{"compound": "CrSeBr (chromium selenide bromide)", "space_group": "Pmmn, #59", "system": "transition: Curie", "method": "r2SCAN+rVV10 fit to orders, mean field", "mean-field estimate of the Curie point from Jij fitted to spin-configuration energies [K]": 336}